First-principles data

intermetallic Ca6Ir2Au [Immm]
functional: r²SCAN
average net Bader charge per Ca atom: 1.18 e
average net Bader charge per Ir atom: -2.51 e
average net Bader charge per Au atom: -2.08 e

Dy2Co3Ge5 [C2/c]
functional: r²SCAN
average net Bader charge per Dy atom: 1.60 e
average net Bader charge per Co atom: -0.40 e
average net Bader charge per Ge atom: -0.40 e

magnesium nickel indium germanide Mg3NiIn3Ge2 [P-62m]
functional: r²SCAN
average net Bader charge per Mg atom: 1.58 e
average net Bader charge per Ni atom: -1.26 e
average net Bader charge per In atom: -0.07 e
average net Bader charge per Ge atom: -1.64 e

intermetallic Ca8Al2Sn [Immm]
functional: r²SCAN
average net Bader charge per Ca atom: 1.16 e
average net Bader charge per Al atom: -3.20 e
average net Bader charge per Sn atom: -2.86 e

intermetallic Ag4Au [C2/m]
functional: r²SCAN
average net Bader charge per Ag atom: 0.08 e
average net Bader charge per Au atom: -0.30 e

GdNbO4 [P2/c]
functional: r²SCAN
average net Bader charge per Gd atom: 2.23 e
average net Bader charge per Nb atom: 2.82 e
average net Bader charge per O atom: -1.26 e

ytterbium chromium manganese phosphide YbCrMnP2 [I-4m2]
functional: r²SCAN
average net Bader charge per Yb atom: 1.50 e
average net Bader charge per Cr atom: 0.76 e
average net Bader charge per Mn atom: 0.63 e
average net Bader charge per P atom: -1.45 e

Ag2O(SeO4) [Pnnm]
functional: r²SCAN
average net Bader charge per Ag atom: 1.06 e
average net Bader charge per Se atom: 2.93 e
average net Bader charge per O atom: -1.01 e

Na2TlSbBr6 [R3]
functional: r2SCAN+rVV10
average net Bader charge per Na atom: 0.87 e
average net Bader charge per Tl atom: 0.70 e
average net Bader charge per Sb atom: 1.44 e
average net Bader charge per Br atom: -0.65 e

karrooite (MgTi2O5)
functional: r²SCAN
average net Bader charge per Mg atom: 1.77 e
average net Bader charge per Ti atom: 2.34 e
average net Bader charge per O atom: -1.29 e

intermetallic CaCu2ZnGa [Imm2]
functional: r²SCAN
average net Bader charge per Ca atom: 1.42 e
average net Bader charge per Cu atom: -0.45 e
average net Bader charge per Zn atom: -0.16 e
average net Bader charge per Ga atom: -0.36 e

intermetallic RhIrGa2 [Fm-3m]
functional: r²SCAN
average net Bader charge per Rh atom: -0.52 e
average net Bader charge per Ir atom: -1.04 e
average net Bader charge per Ga atom: 0.78 e